crystal; space group; system; method; ⁷Li isotropic hyperfine coupling constant [MHz]; axial component b of the ⁷Li hyperfine tensor (A∥ = A_iso + 2b) [MHz]; nuclear quadrupole coupling constant of lithium-7 [MHz]; net spin within the atom's Voronoi cell [electrons]
wurtzite GaN; P63mc; Li on Ga's site next to interstitial F, charge -2, spin 1/2, about Cs symmetry, nucleus: Li with 1 F at 1.76 Å and 3 N at 2.01 to 2.06 Å, part of the defect, 2.87 Å from the atom with the most spin; DD-PBE0 on HSE06 geometries; -0.85; 1.30; -0.29; 0.001